{"compound": "bare TiN(100)", "system": "surface Ti atom (bonded to 5 N, and to P of the adsorbate; 0.1 Å below the adsorbate-free surface's top heavy atom) beside reacted PCl3 (split into Cl2P (on Ti) and Cl (on Ti)), coverage 0.86 per nm²", "method": "RPBE ΔSCF on r2SCAN+rVV10 geometries", "remark": "its lab check passed, but had no case like this; other products may be lower", "core-level Ti 2p3/2 binding-energy shift (relative to the substrate's own line) [eV]": -0.01}
{"compound": "RuOF4(ads) → RuOF3(ads) + F(ads) on Ru(0001) at a F precoverage of 11.8 nm⁻²", "system": "1.02 nm² cell", "method": "harmonic transition-state theory on rev-vdW-DF2", "remark": "this method missed its lab check on clean surfaces' barriers; may be too fast, as any rise to the separated fragments isn't counted", "log10 of the forward rate constant in s⁻¹ (200 °C)": -0.9, "log10 of the forward rate constant in s⁻¹ (300 °C)": 1.0, "log10 of the forward rate constant in s⁻¹ (400 °C)": 2.3, "log10 of the reaction probability per collision from the gas (300 °C, if the layer doesn't block it)": -13.1}
{"compound": "wurtzite GaN", "space_group": "P63mc", "system": "As on N's site next to Ca on Ga's site, charge +2, spin 1/2, about C1 symmetry, nucleus: Ga with 3 N at 1.90 to 1.94 Å and 1 As at 2.38 Å, 2.38 Å from the atom with the most spin", "method": "DD-PBE0 on HSE06 geometries", "quadrupole coupling eQVzz/h of ⁶⁹Ga [MHz]": 33.0, "net spin on the atom (in its Voronoi cell) [electrons]": 0.042}
{"compound": "NiSi(010) (clean surface, Pnma indexing, b = shortest axis)", "system": "C atom (in C4H9S; bonded to 2 H, C and S) of reacted BuSH (split into C4H9S (on Si) and H (on Si)), coverage 0.89 per nm²", "method": "PBEsol ΔSCF on r2SCAN+rVV10 geometries", "remark": "not checked against measurements; the thin slab distorts; the surface is metastable, as it has a lower form; other products may be lower", "core-level C 1s binding-energy shift (relative to C bonded to 2 H, C and S in gaseous BuSH, after adding the adsorbate-free surface's work function) [eV]": -1.74}
{"compound": "C", "space_group": "Fd-3m", "system": "vacancy of C next to a vacancy of C, net spin 0 μB at charge +2 and 1 μB at charge +1", "method": "DD-r2SCAN", "remark": "such values missed their lab check", "relaxation energy (charge +2, from the geometry of charge +1) [eV]": 0.11, "Huang Rhys factor (charge +2, from the geometry of charge +1)": 1.5, "effective phonon energy (charge +2, along the +2/+1 configuration coordinate) [meV]": 75, "relaxation energy (charge +1, from the geometry of charge +2) [eV]": 0.11, "Huang Rhys factor (charge +1, from the geometry of charge +2)": 1.5, "effective phonon energy (charge +1, along the +2/+1 configuration coordinate) [meV]": 77}
{"compound": "single Mg adatom at a type-A step edge (square microfacet) of Au(111)", "method": "RPBE", "remark": "the adatom is metastable, as it's lower once it enters or rearranges the surface", "energy at the step's foot relative to the terrace [eV]": -0.691}
{"compound": "Al(Me-amd) adsorbed on Al/Ru-terminated RuAl(110)", "system": "Me-amd: N,N'-dimethylacetamidinate", "method": "r2SCAN+rVV10//rev-vdW-DF2", "remark": "the same calculation in rev-vdW-DF2 missed its lab check; the slab's lower magnetic state isn't used", "formation energy (against Al(s), CH4(g), NH3(g) and H2(g)) [eV]": 2.12}
{"compound": "a-HfO2 with OH at 6.7 per nm², then bromine-substituted (Br for OH, 6.7 per nm²)", "system": "recoil ejection of HfBr3 from the surface, kick along the outward normal to the group HfBr3 as a whole with ligands that it shared with its neighbours, which has 2 Hf-O and 1 Br-Hf bonds to the surface and whose Hf lies 2.07 Å below the highest atom, 1.19 nm² cell at 0 K", "method": "r2SCAN+rVV10 on r2SCAN geometries", "remark": "not checked against measurements; a learned potential made the glass", "frozen-atom removal energy (to take neutral HfBr3 far away with every atom frozen) [eV]": 8.96}
{"compound": "SnF4(001)", "system": "reaction Sn* + 4 F* + 2 Zn(C2H5)2(g) → Sn vacancy + SnF2(C2H5)2(g) + 2 ZnF(C2H5)(g) at a top Sn atom (originally bonded to 6 F), 1.65 nm² cell", "method": "r2SCAN+rVV10", "remark": "this method missed its lab check on which materials etch", "overall reaction energy per atom removed [eV]": 3.01}
{"compound": "reaction Al(dmap)(CH3)* → Al(CH3)* + dmap* on Al/Cu-terminated θ-CuAl2(101)", "system": "dmap: 1-dimethylamino-2-propoxide", "method": "rev-vdW-DF2", "remark": "this method missed its lab check", "activation barrier from the adsorbed reactant [eV]": 1.40}
{"compound": "monoclinic HfO2, space group P21/c, with Mg on 6.25% and W on 6.25% of cation sites", "system": "stress-free, one quasi-random Hf28Mg2W2O64 cell", "method": "r2SCAN+rVV10", "mean static permittivity (at fixed strain)": 18.4, "lowest principal static permittivity (at fixed strain)": 14.9, "middle principal static permittivity (at fixed strain)": 19.4, "highest principal static permittivity (at fixed strain)": 20.8}
{"compound": "zinc-blende InP", "space_group": "F-43m", "system": "N on P's site next to interstitial H, charge 0, spin 1/2, about C3v symmetry, nucleus: P with 4 In at 2.56 to 2.59 Å, 4.92 Å from the atom with the most spin, mean of 6 alike", "method": "DD-PBE0 on HSE06 geometries", "remark": "the isotropic part lacks core polarization", "isotropic ³¹P hyperfine coupling a [MHz]": 8.26, "axial ³¹P hyperfine coupling b (A∥ = a + 2b) [MHz]": 1.93}